{"compound": "Ge3Si", "space_group": "P-4m2", "method": "DFT-PBEsol", "volume [Å³/atom]": 22}